DFT results

DFT (r2SCAN) gives the potassium copper vanadium oxide KCu3V4O12 (Im-3, cubic) a mass density of 5.41 g cm⁻³, an E_compound − E_competing phases of 77 meV/atom, an atomization energy per atom of 5.27 eV atom⁻¹ and a Fermi-level density of states of 0.24 per eV per atom.
r2SCAN+U gives the zinc nickel oxide ZnNi2O4 (P4_122, tetragonal) a mass density of 5.95 g cm⁻³ and an E_compound − E_competing phases of 7 meV/atom.
DFT (r2SCAN) predicts that the thallium barium copper oxide Tl2Ba2CuO6 (I4/mmm, tetragonal) has a mass density of 7.95 g cm⁻³, an E_compound − E_competing phases of 0 meV/atom, an atomization energy per atom of 4.25 eV atom⁻¹ and a Fermi-level density of states of 0.06 per eV per atom. In the lab, it shows a density of 8.06 g/cm³.
DFT (r2SCAN) predicts that the potassium nickel palladium arsenide KNiPd4As3 (Cmcm, orthorhombic) has a mass density of 7.73 g cm⁻³, an atomization energy per atom of 3.84 eV atom⁻¹ and a Fermi-level density of states of 0.473 per eV per atom.